With DFT-HSE06, we obtain for Ru substituting for Mo in 2H-molybdenum disulfide (remark: a lower state may be missing) a lower end of the stable charge-state range of -1 e.
Calculations on F in an interstitial position in rhombohedral barium titanate with DD-RSH-CAM (remark: a lower state may be missing; a further charge may be stable; this method missed its lab check) yield a lower end of the stable charge-state range of -1 e.
Calculations on Zr substituting for Y in yttrium aluminum garnet (YAG) with DFT-HSE06 (remark: a charge may not be stable; the carriers may be the host's own; this method missed its lab check) yield a lower end of the stable charge-state range of -1 e.
With DFT-HSE06, we obtain for Si on Mo's site in 2H-MoTe2 (P63/mmc) (remark: a charge may not be stable) a lower end of the stable charge-state range of -2 e.
With DD-RSH-CAM, we obtain for Cl in an interstitial position in magnesium aluminate spinel (remark: a lower state may be missing; a further charge may be stable; the guest may have taken a host atom's site; this method missed its lab check) a lower end of the stable charge-state range of -1 e.
Calculations on Si in an interstitial position in c-boron nitride with DD-RSH-CAM (remark: a lower state may be missing; the guest may have taken a host atom's site; this method missed its lab check) yield a lower end of the stable charge-state range of 0.00 e.
Calculations on Cr substituting for Hf in ordered Hf0.5Zr0.5O2 (P21, no. 4) (alloy with an ordered atomic arrangement) with DD-RSH-CAM (remark: the carriers may be the host's own; a charge may not be stable; this method missed its lab check) yield a lower end of the stable charge-state range of -3 e.
Calculations on Cu in an interstitial position in monoclinic gallium oxide with r²SCAN with HSE06 band edges (remark: a lower state may be missing; a further charge may be stable) yield a lower end of the stable charge-state range of 0.00 e.